Computed values

Calculations on RuAl₃ (P4₂/mnm, no. 136) with r2SCAN yield a unit-cell parameter a of 6.491 Å, a cell length c of 6.548 Å, a density of 4.382 g/cm³, an avg. NN distance r_NN of 2.442 Å and a shortest interatomic contact of 2.441 Å.
Calculations on Sc3Ru3ZnGa8 (R3m) (close pair) with r2SCAN yield a shortest Zn–Zn distance of 2.784 Å.
With mBEEF, we obtain for B20 NiSi (P2₁3, no. 198) a density of states within about 0.4 eV of the Fermi energy of 0.337 states/eV per atom.
Calculations on the (001) surface of Ti₆Ru₅Ir (Immm, no. 71) (19.4 Å thin film) with r2SCAN yield a surface energy γ of 2.68 J/m^2.
Calculations on the neutral aluminum vacancy (V(Al)) (5-fold site) in Ca₂Au₄InAl₃ (P4̄m2, no. 115) (30 atoms per supercell, pure elements as reference) with HSE06 (remark: doubtful: it includes the strain energy of another functional's geometry) yield a defect formation energy of 1.26 eV.
With PBEsol, we obtain for Pt₄SeS₃ (Pm3̄m, no. 221) a V/N of 16.0 A^3/atom.
With PBEsol, we obtain for BaCaCdAsBi (Cmc2₁, no. 36) a V/N of 30.6 A^3/atom.
With BEEF-vdW, we obtain for the (100) surface of CaNiAsN (P4/nmm, no. 129) (7.3 Å thin film) a density of states within about 0.2 eV of the Fermi energy of 0.519 states/eV per atom.
Calculations on NiBiTe (P3m1, no. 156) with PBEsol yield a K_0 of 57 GPa.
With r2SCAN, we obtain for tungsten incorporated on the bismuth sublattice (W(Bi)) in Mg₂YBiO₆ (R3, no. 146) (1 out of 4) a substitution energy E_sub of -4.80 eV.
Calculations on La₄SnSb₂ (I4̄2d, no. 122) with HSEsol yield a density of states within about 0.4 eV of the Fermi energy of 0.778 states/eV per atom.
With BLYP, we obtain for tantalum incorporated on the niobium sublattice (Ta(Nb)) (site 1 of 2) in Nb₂WMo₄ (R3m, no. 160) (1 out of 8) a density of states within about 0.4 eV of the Fermi energy of 0.541 states/eV per atom.
Calculations on the (100) surface of Mn₂Fe₅Al (I4/mmm, no. 139) (5.8 Å thin film) with PBEsol (remark: doubtful) yield an electron work function of 4.86 eV.
Calculations on In₅Sb₂PS₃ (Pmm2, no. 25) with HSE06 yield a density of 4.540 g/cm³, an avg. NN distance r_NN of 2.537 Å, a unit-cell parameter a of 4.294 Å, a length of lattice vector b of 13.00 Å, a cell length c of 6.191 Å and an average distance between Sb and its 4 nearest neighbours of 2.783 Å.
Calculations on Ba2ZrMnO6 (Fm-3m) with PBEsol (remark: not the ground state) yield a computed band-gap energy of 1.30 eV.
With PBEsol+SOC, we obtain for the neutral yttrium vacancy (Vac(Y)) in scheelite-type YVO₄ (24 atoms per supercell) a total magnetization of the cell of 2.999 μB, a maximum atom-resolved spin moment of 0.368 μB and a largest magnitude of the atomic orbital moment μ_L of 0.002 μB.